Computed values

RPBE on r2SCAN geometries run on additional rhenium atom in the amorphous Ni₆₀Nb₄₀ matrix, relaxed from the largest voids, mean over sites (remark: the same calculation in r2SCAN missed its lab check; a learned potential made the glass; single hops understate the barrier to diffusion) finished: Em of the easiest single hop = 1.54 eV
PBEsol on r2SCAN geometries run on an extra Sb atom in amorphous TiB2, relaxed from the largest voids, mean over sites (remark: the same calculation in r2SCAN missed its lab check; a learned potential made the glass; the glass settled further at some sites; other atoms move most in some hops; single hops understate the barrier to diffusion) finished: Em of the easiest single hop = 3.60 eV
r2SCAN run on additional yttrium atom in the amorphous W₃₆Si₁₄N₅₀ matrix, relaxed from the largest voids, mean over sites (remark: this method missed its lab check; a learned potential made the glass; some hops don't start from their lowest state; single hops understate the barrier to diffusion) finished: Em of the easiest single hop = 1.83 eV
r2SCAN run on additional palladium atom in the amorphous Hf₄₁Si₁₁N₄₈ matrix, relaxed from the largest voids, mean over sites (remark: this method missed its lab check; a learned potential made the glass; single hops understate the barrier to diffusion) finished: Em of the easiest single hop = 1.46 eV, transition-state solution energy for the easiest hop, relative to bulk palladium = 0.95 eV
r2SCAN run on additional gold atom in the amorphous Cu₅₀Zr₅₀ matrix, relaxed from the largest voids, mean over sites (remark: this method missed its lab check; a learned potential made the glass; other atoms move most in some hops; single hops understate the barrier to diffusion) finished: Em of the easiest single hop = 0.94 eV
r2SCAN run on additional bismuth atom in the amorphous Ta₅₀N₃₂O₁₈ matrix, relaxed from the largest voids, mean over sites (remark: this method missed its lab check; a learned potential made the glass; single hops understate the barrier to diffusion) finished: Em of the easiest single hop = 2.46 eV, transition-state solution energy for the easiest hop, relative to bulk bismuth = 4.50 eV
r2SCAN run on additional lanthanum atom in the amorphous Ni₅₅W₄₅ matrix, relaxed from the largest voids, mean over sites (remark: this method missed its lab check; a learned potential made the glass; single hops understate the barrier to diffusion) finished: Em of the easiest single hop = 2.41 eV
PBEsol on r2SCAN geometries run on additional platinum atom in the amorphous Ta₄₀W₃₅Si₂₅ matrix, relaxed from the largest voids, mean over sites (remark: the same calculation in r2SCAN missed its lab check; a learned potential made the glass; the glass settled further at some sites; single hops understate the barrier to diffusion) finished: Em of the easiest single hop = 1.36 eV, transition-state solution energy for the easiest hop, relative to bulk platinum = 0.99 eV